DFT results

formula, symmetry, case, method, remark, result
WVO4, Cmmm, -3% uniaxial strain along [100], PBE, -, "near-Fermi-level density of states (DOS, window half-width ≈ 0.4 eV) 0.557 states/eV per atom; maximum atom-resolved spin moment 1.089 μ_B"
SrIrCd4, Pmma, under biaxial strain of +1.5% in the (001) plane, optB88-vdW, -, "near-Fermi-level density of states (DOS, window half-width ≈ 0.4 eV) 0.442 states/eV per atom"
ZrNb3O8, Cmmm, -, PBE, -, "near-Fermi-level density of states (DOS, window half-width ≈ 0.4 eV) 0.564 states/eV per atom"
HfVNb2Si8, Imm2, -, r2SCAN, -, "near-Fermi-level density of states (DOS, window half-width ≈ 0.4 eV) 0.407 states/eV per atom"
VSn3S6Se2, P2/m, under biaxial strain of -0.8% in the (001) plane, LDA, -, "near-Fermi-level density of states (DOS, window half-width ≈ 0.4 eV) 0.357 states/eV per atom; spin polarisation of the electronic states near the Fermi level 40.37 %; maximum atom-resolved spin moment 0.819 μ_B"
Ag10Cu2Sn3Sb, Pm, -1.6% uniaxial strain along [010], PBE, -, "near-Fermi-level density of states (DOS, window half-width ≈ 0.4 eV) 0.257 states/eV per atom"
Mg10Al3Tl, Cm, -, PBE, -, "near-Fermi-level density of states (DOS, window half-width ≈ 0.4 eV) 0.380 states/eV per atom"
ZrTi3Si8, Amm2, +1.5% uniaxial strain along [100], PBEsol, "doubtful: the average over energy may be far from the value at the Fermi level itself, and can even change the other way", "near-Fermi-level density of states (DOS, window half-width ≈ 0.4 eV) 0.284 states/eV per atom"
GeSi3C3Sn, P3m1, under 2 GPa pressure, WC, -, "near-Fermi-level density of states (DOS, window half-width ≈ 0.4 eV) 0.158 states/eV per atom"
HfW3Mo2N6, C2/m, under 4 GPa pressure, LDA, -, "near-Fermi-level density of states (DOS, window half-width ≈ 0.4 eV) 0.354 states/eV per atom"
Ti3NbAl2C2, P-6m2, -, LDA, -, "near-Fermi-level density of states (DOS, window half-width ≈ 0.4 eV) 0.369 states/eV per atom; ΔE relative to the P3m1 configuration -0.222 meV/atom"
MgRh6P4, P-6m2, under biaxial strain of -1% in the (0001) plane, r2SCAN, -, "near-Fermi-level density of states (DOS, window half-width ≈ 0.4 eV) 0.422 states/eV per atom; energy difference ΔE with respect to the unstrained lattice 2.864 meV/atom; average in-plane stress (tensile positive) -3.194 GPa"